Computed values

InTlK2O4 in P2/m, neutral thallium vacancy, 32-atom host supercell | MVS | net spin magnetic moment per cell: 2.994 μB | maximum spin magnetic moment on a single atom: 0.356 μB
PdPtGe in P4/nmm, neutral He interstitial, 24-atom cell, from the pure elements | r²SCAN | defect formation energy: 1.99 eV
Zn8TiMg3 in P3m1 | r²SCAN+SOC | electronic density of states near the Fermi level (within about 0.4 eV): 0.466 states/eV per atom
ordered Ba0.75Sr0.25O in Amm2 | r²SCAN | electron band mass: 0.46 m₀